Calculated properties

Within PBE+D3, Sb4SeS3I4 (Pm) is found to have an E_mix (ref. SbSeI and SbSI, both Pnma) of 1.747 meV per atom.